DFT results

## TiO2-II in Pbcn, +1.6% uniaxial strain along [001], other dimensions held
Buckingham (force field) results
strain energy: 2.984 meV atom⁻¹
longitudinal stress in uniaxial tension (+) or compression (−): 5.895 GPa

## PdSeS in Pca21, +1% isotropic strain within the (001) plane
rev-vdW-DF2 results
strain energy: 1.677 meV atom⁻¹
mean in-plane stress (negative in compression): 1.226 GPa

## W2MoSi6 in C222, uniaxially strained by +1.5% along [100]
DFT (PBEsol) results
strain energy: 3.565 meV atom⁻¹
longitudinal stress in uniaxial tension (+) or compression (−): 5.682 GPa

## CdZn9 in Amm2, +1.5% equibiaxial strain in (001), other strain components zero
SevenNet-0 (machine-learned potential) results
remark: doubtful: it relaxed to a cell whose proportions differ from the given one's by over 8%
strain energy: 3.034 meV atom⁻¹
mean in-plane stress (negative in compression): 1.910 GPa

## GeScSb3S7 in P3m1, uniaxially strained by -1% along [0001]
HSE06 hybrid DFT results
remark: doubtful: it includes the strain energy of another functional's geometry
strain energy: 1.548 meV atom⁻¹

## RuSbS in P21/c, +1.5% uniaxial strain along [010], other dimensions held
PET-MAD-S 1.6 (machine-learned potential) results
strain energy: 3.716 meV atom⁻¹
longitudinal stress in uniaxial tension (+) or compression (−): 4.133 GPa

## Sr3Ca3Au2Hg2 in Amm2, +1% isotropic strain within the (001) plane
PET-OMAD-S (machine-learned potential) results
strain energy: 0.911 meV atom⁻¹
mean in-plane stress (negative in compression): 0.507 GPa

## CdHgSTe in P3m1, +1% isotropic strain within the (0001) plane
Stillinger-Weber (force field) results
strain energy: 1.659 meV atom⁻¹
mean in-plane stress (negative in compression): 0.915 GPa

## TaNO in C2/m, -1.6% biaxial strain in the (001) plane
PET-OMAD-S (machine-learned potential) results
strain energy: 10.40 meV atom⁻¹
mean in-plane stress (negative in compression): -7.904 GPa

## orthorhombic Ca2Si, applied [100]–[010] shear of +5.4%
DFT (PBEsol) results
strain energy: 8.726 meV atom⁻¹
shear stress σ_s: 1.946 GPa

## CuAlTe2 in P3m1, -3% equibiaxial strain in (0001), other strain components zero
PET-OMAD-S (machine-learned potential) results
strain energy: 21.18 meV atom⁻¹
mean in-plane stress (negative in compression): -4.433 GPa

## HgZn2S3 in P3m1, +1% equibiaxial strain in (0001), other strain components zero
Stillinger-Weber (force field) results
strain energy: 2.662 meV atom⁻¹
mean in-plane stress (negative in compression): 1.954 GPa

## HfZrAs4 in Pmn21, -3% isotropic strain within the (100) plane
MACE-MPA-0 (machine-learned potential) results
strain energy: 23.56 meV atom⁻¹
mean in-plane stress (negative in compression): -6.883 GPa

## Li3LaBi2 in P-3m1, -1% isotropic strain within the (0001) plane
DFT (PBEsol) results
strain energy: 1.590 meV atom⁻¹
mean in-plane stress (negative in compression): -0.934 GPa

## matlockite (PbFCl) in P4/nmm, -3% biaxial strain in the (100) plane, other dimensions held
PET-OMAD-S (machine-learned potential) results
strain energy: 14.51 meV atom⁻¹
mean in-plane stress (negative in compression): -4.230 GPa

## tetragonal BaTiO3 in P4mm, -3.6% biaxial strain in the (001) plane
rigid-ion Morse (force field) results
remark: doubtful: it relaxed to a cell whose proportions differ from the given one's by over 8%
strain energy: 24.56 meV atom⁻¹
mean in-plane stress (negative in compression): -9.024 GPa

## Bi6Te5Se in P3m1, -2% isotropic strain within the (0001) plane
GFN1-xTB (tight binding) results
strain energy: 4.049 meV atom⁻¹
mean in-plane stress (negative in compression): -1.075 GPa

## Ni6GaAl in P4/mmm, +2% equibiaxial strain in (001), other strain components zero
PET-OMat-S (machine-learned potential) results
strain energy: 10.39 meV atom⁻¹
mean in-plane stress (negative in compression): 7.085 GPa

## β-tin Si in I41/amd, uniaxially strained by +1.5% along [110]
MACE-MPA-0 (machine-learned potential) results
strain energy: 1.478 meV atom⁻¹
longitudinal stress in uniaxial tension (+) or compression (−): 2.023 GPa

## monoclinic LaTaO4, uniaxially strained by -0.5% along [010]
PET-OMAD-S (machine-learned potential) results
remark: doubtful: it relaxed to a cell whose proportions differ from the given one's by over 8%
strain energy: 0.123 meV atom⁻¹
longitudinal stress in uniaxial tension (+) or compression (−): -0.626 GPa

## wurtzite AlSb in P63mc, -1.5% biaxial strain in the (10-10) plane
DFT-LDA results
strain energy: 4.797 meV atom⁻¹
mean in-plane stress (negative in compression): -1.828 GPa

## K2HgAs in P63/mmc, +1% biaxial strain in the (10-10) plane
PET-MAD-S 1.6 (machine-learned potential) results
strain energy: 0.351 meV atom⁻¹
mean in-plane stress (negative in compression): 0.192 GPa

## GeSi2N4 in Pm, -1.5% isotropic strain within the (100) plane
MACE-MPA-0 (machine-learned potential) results
strain energy: 6.628 meV atom⁻¹
mean in-plane stress (negative in compression): -6.404 GPa

## CSi2 in C2/m, -2.4% equibiaxial strain in (100), other strain components zero
MEAM (force field) results
strain energy: 12.80 meV atom⁻¹
mean in-plane stress (negative in compression): -6.847 GPa

## BiIn2SbTe6 in R3m, -1% isotropic strain within the (001) plane
SevenNet-0+D3(BJ) (machine-learned potential) results
strain energy: 1.014 meV atom⁻¹
mean in-plane stress (negative in compression): -0.522 GPa

## Co3Pd in R-3m, -3% isotropic strain within the (0001) plane
PET-OMat-S (machine-learned potential) results
strain energy: 31.04 meV atom⁻¹
mean in-plane stress (negative in compression): -14.16 GPa

## SbSe3 in P4/mmm, applied [001]–[100] shear of +3.6%
PET-OMat-S (machine-learned potential) results
strain energy: 0.765 meV atom⁻¹
shear stress σ_s: 0.280 GPa

## Bi4NO4Br in C2/m, under uniaxial strain of -4.5% in the [010] direction, other dimensions fixed
DFT (PBE) results
strain energy: 17.51 meV atom⁻¹
longitudinal stress in uniaxial tension (+) or compression (−): -6.560 GPa

## Ti2IrNiSi2 in Pmn21, +1.5% isotropic strain within the (100) plane
CHGNet 0.3.0 (machine-learned potential) results
strain energy: 2.246 meV atom⁻¹
mean in-plane stress (negative in compression): 1.719 GPa

## GeSSe, atomically thin sheet, under an in-plane biaxial strain of +1%
LAK results
remark: doubtful: it includes the strain energy of another functional's geometry
strain energy: -0.480 meV atom⁻¹

## Cr2O3 in R-3c, +0.75% uniaxial strain along [11-20]
rigid-ion Morse (force field) results
strain energy: 0.497 meV atom⁻¹
longitudinal stress in uniaxial tension (+) or compression (−): 2.176 GPa

## Fe2Se3O9 in P63/m, uniaxially strained by +1.5% along [0001]
CHGNet 0.3.0 (machine-learned potential) results
remark: not the ground state
strain energy: 0.795 meV atom⁻¹
longitudinal stress in uniaxial tension (+) or compression (−): 1.089 GPa